Computed values

When Al(hfac)(CH3)2 adsorbed on Rh(111) (hfac: hexafluoroacetylacetonate) is calculated with detailed balance with unit sticking on optB88-vdW//rev-vdW-DF2 (remark: the same calculation in rev-vdW-DF2 missed its lab check on binding energies; a bond is so stretched that an adsorbate may be little more than its pieces; some starts fell apart, so it may be short-lived), the log₁₀ of the desorption rate coefficient in s⁻¹ at 200 °C is -6.8, the log₁₀ of the desorption rate coefficient in s⁻¹ at 300 °C is -2.0 and the log₁₀ of the desorption rate coefficient in s⁻¹ at 400 °C is 1.3.